Crystal & Space group & Case & Method & Ideal tensile strength along ⟨100⟩ [GPa] & Critical tensile strain εc at peak stress [%] \\
\hline
Ir₃ScB & Pm-3m & along: 1 0 0 & r2SCAN & 43.2 & 24 \\
Al₄BeCu₂₂ & F-43m & along: 1 0 0 & r2SCAN & 21.1 & 22 \\
Os₃PaB & Pm-3m & along: 1 0 0 & r2SCAN & 46.7 & 20 \\